Calculated properties

With HSE06, we obtain for $\mathrm{Va_{Bi}}$ in Bi$_2$PdRuHf$_2$ (I$\bar{4}$2d) (remark: further charges may be stable) a transition level above valence band (+1/0) of 0.45 eV and a transition level below conduction band (+1/0) of 0.10 eV.